Computed values

## ordered TiGe0.25Si1.75 in P-1
r2SCAN+rVV10 results
enthalpy of formation: -0.55 eV per atom

## Sc3AlO6 in R3
r2SCAN results
G-modulus: 97 GPa
E-modulus: 251 GPa

## (10-14)-oriented Ta5W2 surface in R-3m
r2SCAN+rVV10 results
surface energy γ: 3.48 J m-2

## (11-22)-oriented LuSiB surface in P-6m2
PBEsol results
WF: 3.97 eV